Calculated properties

Task: estimate the transition-state theory on r²SCAN+rVV10 result for the reaction O-[C3H9Si]* + Hf(OtBu)4 → O-Hf(OtBu)3* + [C3H9Si]OtBu (Hf(OtBu)4 = tetrakis(tert-butoxo)hafnium) at a full inhibitor layer of (dimethylamino)trimethylsilane (bound by SiMe3(NMe2) + H* → SiC3H9* + C2H7N; 2.8 per nm²), less one molecule per cell, on non-crystalline SiO2 with 4.1 surface OH groups per square nanometer (surface cell area 1.45 nm², p = 10 Pa) (remark: not checked against measurements; one patch of a glass that a learned potential made; the slab has a lower form; with estimated vibrations).
Answer: log10 of the net rate per site in s⁻¹ at 150 °C, ignoring competing reactions -30.9, log10 of the net rate per site in s⁻¹ at 250 °C, ignoring competing reactions -26.2 and log10 of the net rate per site in s⁻¹ at 350 °C, ignoring competing reactions -23.0